{"formula": "InGaZnO4 (amorphous, low density, 5.24 g/cm³)", "case": "O atom (bonded to 3 In and 1 Ga; 2.62 Å from the defect) at an O vacancy holding one H (charge +1; as H on metal; the missing O was bonded to 2 In and 1 Ga; nearest metals Ga at 1.8 Å, In at 2.3 Å, In at 2.4 Å, Ga at 3.3 Å and In at 3.4 Å)", "xc": "r2SCAN", "remark": "such values missed their lab check; a learned potential made the glass", "¹⁷O QCC (C_Q) [MHz]": -1.78, "ηQ": 0.83}